Simulation summary

non-crystalline O-Ga (40 at.% Ga, balance O), S at the Ga position (SGa), mean value for the sites sampled by DFT-r2SCAN (remark: the same calculation in HSE06 failed its lab check; a learned potential made the glass) -> (3+/2+) triple donor level above the valence band 2.61 eV, (2+/+) double donor level above the valence band 0.37 eV, (+/0) donor level above the valence band 2.82 eV, (3+/+) transition level above the valence band 1.49 eV